[DFT (r2SCAN)] ScGeO [#129], (100) facet, 7.4 Å film: work function = 3.97 eV
[SOGGA] Nb5Te4 [#87], (101) facet, 6.8 Å film: work function = 3.91 eV
[hybrid DFT (HSE06)] RhNi3, slab model of the (100) surface, about 8 Å thick ({0001} on the underlying hexagonal axes): work function = 4.43 eV
[MVS] Zr4CN3 [P4/mmm], (110) surface, 11.5 Å film: work function = 2.28 eV
[DFT (r2SCAN)] Ti4CrGe3 [#140], (101) facet, 8.8 Å film: work function = 3.92 eV
[DFT (r2SCAN)] Ba4Sr4Ca5 [#87], (101) facet, 5.5 Å film: work function = 2.34 eV
[DFT (r2SCAN)] Sc2HfGa, slab model of the (110) surface, about 9 Å thick (on the ordered crystal's own axes), with Al for the outermost Ga: work function = 3.78 eV
[r2SCAN+SOC] Ca3Ag2 [#127], (100) facet, 8.0 Å film: work function = 2.87 eV
[DFT (PBEsol)] La2NiAl4Ge2 [I4/mmm], (100) surface, 4.2 Å film: work function = 3.66 eV
[hybrid DFT (HSE06)] Ca2MgPd2 [#71], (010) facet, 11.7 Å film: work function = 3.12 eV
[hybrid DFT (HSE06)] LaAu4AgGa2 [#166], (11-20) facet, 4.4 Å film: work function = 3.99 eV
[optB86b-vdW] KAu3Sn3 [#59], (010) facet, 11.5 Å film: work function = 4.20 eV
[hybrid DFT (HSE06)] CoAgAl2 [#119], (100) facet, 7.3 Å film: work function = 4.12 eV
[DFT (r2SCAN)] V3W3Mo2 [#71], (100) facet, 7.7 Å film: work function = 4.03 eV
[HSE12s] CoPdNi2 [#123], (110) facet, 9.1 Å film (remark: doubtful: the cells may be in different spin or electronic states, so their differences needn't come from the stated change): work function = 4.29 eV
[DFT (PBEsol)] SrB2C2, slab model of the (100) surface, about 8 Å thick ({110} on the underlying tetragonal axes), with Ga for the outermost B: work function = 4.25 eV
[DFT (PBEsol)] Sc3Zn2Ga [#164], (11-20) facet, 7.0 Å film: work function = 3.97 eV
[DFT (PBEsol)] Pt5Ge2 [#15], (001) facet, 11.1 Å film: work function = 4.94 eV
[hybrid DFT (HSE06)] scandium polonide [#194], (11-20) facet, 4.0 Å film (remark: doubtful: this k-mesh is coarse for a metal): work function = 3.75 eV
[r2SCAN+SOC] NbW2Mo4 [#69], (110) facet, 5.1 Å film: work function = 4.13 eV
[DFT (PBEsol)] Hf3Zr2S4Se6, hafnium-site bismuth (Bi_Hf) (next to 6 Se) in a sheet, 1 in 6: work function = 5.99 eV
[hybrid DFT (HSE06)] Pt7Ag6 [#166], (10-11) facet, 13.5 Å film: work function = 4.70 eV
[DFT (PBEsol)] RuPt2 [#139], (001) facet, 11.7 Å film: work function = 5.59 eV
[PBEsol+SOC] neodymium monotelluride, slab model of the (001) surface, about 10 Å thick: work function = 2.87 eV